DFT results

Crystal; Symmetry; Case; Functional; Remark; Result
VAlO3; R-3; -; DFT (PBEsol); -; formation energy per atom -2.7 eV per atom
FeB-type TiSi; Pnma; (100) surface plane, 16.3 Å thick film; DFT-LDA; doubtful: it includes the strain energy of another functional's geometry; E_surf 2.6 J m⁻²
rhombohedral Ti2Te2P; R-3m; two-dimensional crystal, 3 monolayers; DFT-LDA; -; WF 5.2 eV
hexagonal WNbTe4; P-6m2; neutral W antisite on the Te site (next to 3 W), pure-element reservoirs, 24-atom supercell; DFT-LDA; doubtful: it includes the strain energy of another functional's geometry; E_form 4.2 eV